Computed values

FePt4Pd3 [I4/mmm] by DFT (PBEsol) (remark: doubtful) → formation energy -0.11 eV/atom
Fe4Ni2AlGa [P-4m2], 1 + 1 superlattice by MS-PBEl → formation energy -0.31 eV/atom
ScTiCuAl3 [P3m1], 1 + 1 superlattice by OFR2 → formation energy -0.39 eV/atom
Pb2H2O2ClBr [#156] by MACE-MPA-0 (machine-learned potential) → formation energy -1.25 eV/atom
NbZnCd2 [P4/mmm] by DFT-LDA (remark: doubtful: it includes the strain energy of another functional's geometry) → formation energy 0.04 eV/atom
Cu-Ru-Al compound CuRuAl2 [#123], 2/2 superlattice by HSE06 hybrid DFT (remark: doubtful: it includes the strain energy of another functional's geometry) → formation energy -0.62 eV/atom
ZnGa2S4 (zinc thiogallate) [#111] by DFT-LDA (remark: doubtful: it includes the strain energy of another functional's geometry) → formation energy -0.81 eV/atom
NaLiTa2O6 [R3], 1 + 1 superlattice by DFT (PBEsol) → formation energy -2.71 eV/atom
zirconium titanium gallium carbide ZrTiGaC [#6], 1/1 superlattice by HSE06 hybrid DFT (remark: doubtful: it includes the strain energy of another functional's geometry) → formation energy -0.83 eV/atom
Ir-Co compound Ir3Co [#139] by MACE-MPA-0 (machine-learned potential) → formation energy 0.01 eV/atom
Ni2ZrHfSi2Ge2 [#25], 1/1 superlattice by HSE06 hybrid DFT → formation energy -0.61 eV/atom
Sc4Ru2LiCu [P4/nmm], 2 + 2 superlattice by PET-OMat-S (machine-learned potential) → formation energy -0.40 eV/atom
barium gallium germanide BaGa3Ge [#107] by DFT (PBEsol) → formation energy -0.44 eV/atom
La-Ag-In compound LaAg2In2 [#139] by PET-OMat-S (machine-learned potential) → formation energy -0.30 eV/atom
Cd-Y-Al compound CdY3Al2 [#123] by HSE06 hybrid DFT → formation energy -0.47 eV/atom
TaTeSe3 [#40] by PET-MAD-S 1.6 (machine-learned potential) → formation energy -0.50 eV/atom
Pd-Cu compound Pd3Cu2 [#166] by MACE-MPA-0 (machine-learned potential) → formation energy -0.04 eV/atom
KNaIn2As2 [P21/m], 2 + 2 superlattice by HSE06 hybrid DFT → formation energy -0.48 eV/atom
Pt6AgAu [P4/mmm], 1 + 1 superlattice by DFT-LDA (remark: doubtful: it includes the strain energy of another functional's geometry) → formation energy 0.07 eV/atom
SiGeS2Se2 [#12], 2/2 superlattice by rev-vdW-DF2 → formation energy -0.41 eV/atom
Mg-Au compound MgAu3 [#59] by PET-OMat-S (machine-learned potential) → formation energy -0.42 eV/atom
GePoTe [#11] by HSE06 hybrid DFT (remark: doubtful: it includes the strain energy of another functional's geometry) → formation energy 0.08 eV/atom
Nb2SeS [#25], 2/2 superlattice by r2SCAN meta-GGA → formation energy -0.86 eV/atom
Cu-In-Sn compound Cu6InSn [#187], 1/1 superlattice by SevenNet-0 (machine-learned potential) → formation energy 0.00 eV/atom